First-principles data

DFT-HSE06 run on CsPbAs in Cm, no. 8, Ba(Cs), 1 in 12 finished: calculated largest energy gap near the Fermi level = 0.833 eV, calculated energy gap between occupied and unoccupied states = 0.000 eV
DFT-HSE06 run on CdZn2S2Se in R3m, no. 160, neutral V(Zn) (next to 4 S), 24-atom cell finished: calculated largest energy gap near the Fermi level = 2.230 eV, calculated energy gap between occupied and unoccupied states = 0.000 eV
LC-ωPBE run on zinc-blende MgSe in F-43m, Re substituting for Mg, 1 in 27 (remark: doubtful) finished: calculated largest energy gap near the Fermi level = 5.491 eV, calculated energy gap between occupied and unoccupied states = 5.491 eV; vs measured: undoped MgSe (zinc blende, F-43m): band gap = 4.05 eV (300 K)
DFT-HSE06 run on Be3ZnSe4 in P-43m, no. 215, Ag(Zn), 1 in 8 finished: calculated largest energy gap near the Fermi level = 3.194 eV, calculated energy gap between occupied and unoccupied states = 0.000 eV, net spin magnetisation per cell = 1 μB, maximum site-projected spin moment = 0.119 μB
DD-RSH-CAM run on Zn2TiO4 in Imma, neutral Ti vacancy, 28-atom cell (remark: doubtful) finished: calculated largest energy gap near the Fermi level = 0.995 eV; vs measured: undoped Zn2TiO4 (cubic inverse spinel, Fd-3m): optical gap = 3.44 eV (direct Tauc plot, phase assigned within multiphase powder, diffuse reflectance Tauc plot)
DD-RSH-CAM run on Rb2PbO3 in Pnma finished: calculated largest energy gap near the Fermi level = 4.232 eV, calculated energy gap between occupied and unoccupied states = 4.232 eV
r2SCAN+SOC run on CZTS (Cu2ZnSnS4) in I-4, no. 82, Te(S), 1 in 16 finished: calculated largest energy gap near the Fermi level = 0.417 eV, calculated energy gap between occupied and unoccupied states = 0.417 eV
B3LYP run on Cs2Li2ZrSe4 in C222, no. 21, S(Se), 1 in 16 finished: calculated largest energy gap near the Fermi level = 3.885 eV, calculated energy gap between occupied and unoccupied states = 3.885 eV